Simulation summary

Formula; Functional; Remark; Thermochemical threshold at 0 K [eV]
dissociative electron ionisation of an isolated GaH(NH3) molecule into GaH⁺, neutral NH3 and 2 outgoing electrons; PBE0-D3(BJ)//ωB97X-D3(BJ); not checked against measurements; 8.79
gas-phase dissociative electron attachment e⁻ + Ge(tBu)Cl3 → GeCl3 + tBu⁻; r²SCAN-D4//ωB97X-D3(BJ); not checked against measurements; 3.00
gas-phase ion-pair formation e⁻ + SiCpH → SiH⁺ + Cp⁻ + e⁻; ωB97M-V//ωB97X-D3(BJ); not checked against measurements; 9.08
gas-phase dissociative ionization e⁻ + GeMe(NH2) → Ge(NH2) + CH3⁺ + 2 e⁻; B2GP-PLYP-D3(BJ)//ωB97X-D3(BJ); not checked against measurements; 12.47